Computed values

AsH + F⁻ channel of DEA to gaseous AsHF
functional: r2SCAN-D4//ωB97X-D3(BJ)
remark: not checked against measurements
thermochemical threshold energy at 0 K: 0.95 eV

amorphous organosilicate dielectric (SiCOH) averaging 0.67 methyl groups per silicon atom (simulated as Si27C18O45H54), one NO molecule
functional: r2SCAN on r2SCAN+rVV10 geometries
remark: not checked against measurements; the glass is a bond-switching model; the search can miss sites where the gas takes an electron or reacts; in some cells one of the path's saddles is unconfirmed, so the barrier may be too low, or the top is approximate, as no saddle converged, or what the saddle joins is unconfirmed
barrier to permeation (highest point of the easiest path through the glass, relative to the free gas, median over 5 cells): 0.24 eV

amorphous oxide with a metal composition of In:Ga:Zn = 1:1:2, Ga atom (bonded to 5 O at 1.85 to 2.14 Å), defect-free, melt-quenched sample 5
functional: r2SCAN meta-GGA
remark: such values missed their lab check; a learned potential made the glass
quadrupole coupling C_Q of ⁷¹Ga: -19.9 MHz
field-gradient asymmetry η: 0.61

O on N's site in a stack of monoclinic HfO2(010) between TiN(001) electrodes with 3.7 more O per nm², within the electrode, d = 4.2 Å from interface 1, site with 6 Ti bonds, 9.4×10¹³ cm^-2
functional: DFT (PBEsol)
remark: one site in one model; only its sign was checked against measurements
shift of the electron barrier (positive if the effective work function rises): 0.03 eV

reduced-density amorphous InGaZnO4 (ρ = 5.24 g cm⁻³), O atom (neighbours Ga at 1.87 Å (which has 3 O), In at 2.11 Å (4 O), In at 2.22 Å (4 O); 2.26 Å from the defect) at an O vacancy holding one H (charge +1; as H on metal; the missing O was bonded to 1 In, 1 Ga and 1 Zn; nearest metals Ga at 1.6 Å, Zn at 2.1 Å, In at 2.5 Å, Zn at 3.0 Å and In at 3.6 Å)
functional: r2SCAN meta-GGA
remark: not checked against measurements; a learned potential made the glass; without the cell's charged background, about 0.2 eV higher per unit of positive charge; with the core hole its sign may differ
initial-state O 1s binding-energy shift (relative to its element's mean in the defect-free film): 0.38 eV
initial-state O 1s binding-energy shift (relative to the same atom without the defect): 0.46 eV

amorphous In-Ga oxide (In:Ga = 2:1), In atom (bonded to 5 O; 3.98 Å from the defect) at an O vacancy holding two H (charge 0; as two H on metals; the missing O was bonded to 4 In; nearest metals In at 2.1 Å, In at 2.2 Å, In at 2.6 Å, In at 2.6 Å and In at 3.5 Å)
functional: r2SCAN meta-GGA
remark: not checked against measurements; a learned potential made the glass; with the core hole its sign may differ
initial-state In 1s binding-energy shift (relative to its element's mean in the defect-free film): 0.21 eV
initial-state In 1s binding-energy shift (relative to the same atom without the defect): 0.28 eV

model SiOCH: methylated a-SiO2, 2.8 Si-CH3 nm⁻², 1.4 OH nm⁻², reaction Mo(C6H6)2 → Mo(C6H6)* + C6H6, surface cell area 1.45 nm²
functional: HSE06-D3(BJ)//r2SCAN+rVV10
remark: r2SCAN+rVV10 missed its lab check on barriers; a lower path may exist; from a constrained structure, not a true saddle; one patch of a glass that a learned potential made; the slab may have a lower form
activation barrier (from the adsorbed state): 1.51 eV

wurtzite GaN, W_i, overall spin moment 2 μB when the defect charge is +2, 1 μB when it is +1, metastable arrangement when it is +1
functional: r2SCAN meta-GGA
mass-weighted displacement ΔQ between the charge states (+2/+1): 2.28 amu^½ Å
largest displacement of an atom between the charge states (+2/+1): 0.17 Å